{"formula": "Y2Ni12P7", "sg": "P-6", "case": "r2SCAN lattice parameters and atomic positions", "xc": "DFT (r2SCAN)", "average Fermi velocity [×10⁵ m/s]": 2.13}